## SrYPt2P2 in P-3m1, (11-20) surface, 4.1 Å film
PBEsol results
work function: 3.76 eV